Crystal & Symmetry & Case & Method & Remark & Result \\
\hline
Sr2Ir2GeSi & P4mm & - & TPSS & - & volume 23.6 Å³ per atom \\
CoSn & Pm-3m & on the lattice of CoAl & DFT (LDA) & doubtful & net magnetic moment 0.00 μB per atom \\